According to r2SCAN+rVV10, one Ne atom in a-La2Si2O7 (lowest-energy interstitial site of one cell, centre 2.6 Å from the nearest pristine host atom, shortest contact with the host Ne···O 2.61 Å, static configuration) (remark: a learned potential made the glass; bonds of the glass change; counted from a lower form of the glass; a structure isn't fully relaxed) has a Bader charge of Ne of -0.04 e, a largest displacement of an atom of the glass of 1.54 Å and a strain energy of the glass of 0.04 eV.